Computed values

| Compound | System | Method | Remark | Result |
|---|---|---|---|---|
| wurtzite ZnO with 25% Be on the cation sublattice | (0001) film at +3% biaxial strain, one quasi-random Zn36Be12O48 cell, single domain | r2SCAN | not checked against measurements | piezoelectric stress constant e33 1.69 C m⁻²; piezoelectric stress constant e31 -0.30 C m⁻²; piezoelectric stress constant e15 -0.21 C m⁻²; e31,eff of a substrate-clamped thin film -1.19 C m⁻² |
| oxygen-deficient ferroelectric o-phase ZrO2 (Pca2_1), uncompensated, O-site vacancy fraction 3.12% | (001) film at -2% biaxial strain, Zr32O62 cell, single domain, axis 1 the long one and 3 along the polarization as counted from fluorite | r2SCAN+rVV10 | not checked against measurements | piezoelectric stress constant e33 -1.44 C m⁻²; piezoelectric stress constant e31 -0.88 C m⁻²; piezoelectric stress constant e32 -1.94 C m⁻²; piezoelectric stress constant e15 -0.07 C m⁻²; piezoelectric stress constant e24 0.84 C m⁻² |
| polar orthorhombic (Pca21) HfO2 with In on 6.25% of the cation sites and compensating vacancies on 1.56% of the O sites | (001) film at +2% biaxial strain, one quasi-random Hf30In2O63 cell, single domain, axis 1 the long one and 3 along the polarization as counted from fluorite | r2SCAN | not checked against measurements | piezoelectric stress constant e33 -1.83 C m⁻²; piezoelectric stress constant e31 -3.22 C m⁻²; piezoelectric stress constant e32 -1.69 C m⁻²; piezoelectric stress constant e15 -0.56 C m⁻²; piezoelectric stress constant e24 0.39 C m⁻² |
| Ge-doped polar orthorhombic ZrO2 (Pca2₁) with Ge on 6.25% of cation sites | (001) film at -1% biaxial strain, one quasi-random Zr30Ge2O64 cell, single domain, axis 1 the long one and 3 along the polarization as counted from fluorite | PBEsol | not checked against measurements | piezoelectric stress constant e33 -1.49 C m⁻²; piezoelectric stress constant e31 -1.68 C m⁻²; piezoelectric stress constant e32 -2.06 C m⁻²; piezoelectric stress constant e15 -0.24 C m⁻²; piezoelectric stress constant e24 0.97 C m⁻² |
| wurtzite AlN with Mg on 16.7% of the cation sites and Si on 16.7% of the cation sites | (0001) film at -2% biaxial strain, one quasi-random Al32Mg8Si8N48 cell, single domain | r2SCAN | not checked against measurements | piezoelectric stress constant e33 1.04 C m⁻²; piezoelectric stress constant e31 -0.68 C m⁻²; piezoelectric stress constant e15 -0.44 C m⁻²; e31,eff of a substrate-clamped thin film -0.96 C m⁻² |
| polar Pca2₁ phase of Hf0.5Zr0.5O2 with 6.25 cat.% La and compensating vacancies on 1.56% of O sites | (001) film at -3% biaxial strain, one quasi-random Hf15Zr15La2O63 cell, single domain, axis 1 the long one and 3 along the polarization as counted from fluorite | r2SCAN | not checked against measurements; functionals disagree widely | piezoelectric stress constant e33 -0.22 C m⁻² |
| wurtzite ZnO with Be on 8.33% of the cation sites | (0001) film at 0% biaxial strain, one quasi-random Zn44Be4O48 cell, single domain | PBEsol | not checked against measurements | piezoelectric stress constant e33 1.20 C m⁻²; piezoelectric stress constant e31 -0.63 C m⁻²; piezoelectric stress constant e15 -0.48 C m⁻²; e31,eff of a substrate-clamped thin film -1.21 C m⁻² |
| polar Pca2₁ phase of Hf0.5Zr0.5O2 with 3.12 cat.% Ba and compensating vacancies on 1.56% of O sites | (001) film at 0% biaxial strain, one quasi-random Zr16Hf15BaO63 cell, single domain, axis 1 the long one and 3 along the polarization as counted from fluorite | PBEsol | not checked against measurements | piezoelectric stress constant e33 -1.43 C m⁻²; piezoelectric stress constant e31 -1.51 C m⁻²; piezoelectric stress constant e32 -1.72 C m⁻²; piezoelectric stress constant e15 -0.25 C m⁻²; piezoelectric stress constant e24 0.64 C m⁻² |